Calculated properties

We ran r²SCANh on K2AgAuS2 (C2/m) and found that its static dielectric constant ε$_0$ is 5.9.
When copper tungsten molybdenum oxide (CuWMoO$_7$) (#2) is calculated with r²SCAN, with HSE06's ε∞, the static dielectric constant ε$_0$ is 31.5.
We ran r²SCAN+U, with HSE06's ε∞ on iron niobium oxide (FeNbO$_4$) (#18) and found that its static dielectric constant ε$_0$ is 159.6.
We ran HSEsol on MgAl4Te7 (P1) and found that its static dielectric constant ε$_0$ is 9.6.
When erbium rhenium oxide (ErReO$_5$) (#20) is calculated with PBE0, the static dielectric constant ε$_0$ is 7.5.
We ran r²SCAN on Li$_4$Al$_2$Ti$_5$Nb$_4$O$_{25}$ (#1) and found that its static dielectric constant ε$_0$ is 32.0.
We ran r²SCAN+U on NaCu3Ti2O6 (C2/m) and found that its static dielectric constant ε$_0$ is 15.8.
When magnesium tungsten nitride (Mg$_3$WN$_4$) (#31) is calculated with r²SCAN, the static dielectric constant ε$_0$ is 8.8.
When LiYMgWN4 (P21/c) is calculated with r²SCAN, the static dielectric constant ε$_0$ is 11.8.
When magnesium aluminum titanium oxide (MgAl$_2$Ti$_3$O$_{10}$) (#8) is calculated with r²SCAN, the static dielectric constant ε$_0$ is 17.6.
We ran r²SCANh on BaTi$_2$O$_3$F$_4$ (#42) and found that its static dielectric constant ε$_0$ is 36.4.
In experiments on Bi2Ti2O7 (Fd-3m), the static permittivity is 104. When bismuth titanium oxide (Bi$_2$Ti$_2$O$_7$) (#144) is calculated with r²SCANh, the static dielectric constant ε$_0$ is 98.8.